DFT results

A Zn atom (bonded to 4 O; 3.97 Å from the defect) at interstitial H (charge -1; as H on metal; nearest metals Ga at 1.7 Å, Zn at 1.7 Å, Ga at 2.6 Å, Zn at 2.9 Å and Zn at 3.3 Å) in amorphous gallium zinc oxide with an atomic Ga:Zn ratio of 1:2 was studied in DFT (r2SCAN) (remark: not checked against measurements; a learned potential made the glass; usually not the lowest form at this charge; without the cell's charged background, about 0.2 eV higher per unit of positive charge; with the core hole its sign may differ), where its Zn 1s binding energy shift without final-state effects, relative to the Zn average in the defect-free film equals -0.19 eV and its initial-state chemical shift of the Zn 1s XPS binding energy from the same atom's defect-free value equals 0.01 eV.